First-principles data

germanium migrating across the O–Si(IV)–O unit around site 13 (120° and 151° Si–O–Si bridges) in SiO$_{2}$ glass with a single oxygen vacancy by HSE06 => energy change in the hop -0.330 eV
(10-11) GB in ruthenium decorated with N in void 3, in a supercell 2 times the size of the base cell by r2SCAN => segregation energy per defect -0.61 eV, boundary energy 0.2 J/m², excess volume 0.261 Å
the insertion of AlCl into H3Si-OH by MP2 (Psi4, basis: jun-cc-pV(Q+d)Z) => insertion barrier 38.77 kJ/mol
Σ11(332) grain boundary in Mo with substitutional O at the loose site by r2SCAN => segregation energy per defect -0.754 eV, boundary energy 1.42 J/m², excess volume 0.979 Å, specific resistance 0.944 fΩ m²